Si0.5Ge0.5(100)-(2×1), with one H on each dimer atom, recoil ejection of H from the surface, kick 25° from the outward normal at a random open azimuth to the H atom, which has 1 H-Ge bond to the surface and is outermost, 1.22 nm² cell at 0 K, one trajectory after a recoil of 3.461 eV
functional: r2SCAN molecular dynamics
peak magnitude of the restoring force acting on the H recoil: 2.55 eV/Å
H rise at F<sub>max</sub>: 0.48 Å
exit angle relative to the surface normal as the hydrogen breaks free: 46 deg
surface-parallel component of the H kinetic energy at escape: 0.19 eV
slab KE as H clears the surface: 0.02 eV
largest substrate-atom displacement u<sub>max</sub> at the instant the emitted H gets clear: 0.03 Å

amorphous oxide with a metal composition of In:Ga:Zn = 4:1:1, Ga atom (bonded to 4 O; 3.94 Å from the defect) at an O vacancy (charge +2; the missing O was bonded to 3 In; nearest metals In at 2.3 Å, In at 2.4 Å, In at 2.8 Å, In at 3.6 Å and In at 3.6 Å)
functional: HSE06 on r2SCAN geometries
remark: such values missed their lab check; a learned potential made the glass; includes a lasting rearrangement of the glass
⁷¹Ga quadrupolar coupling constant C_Q: 17.2 MHz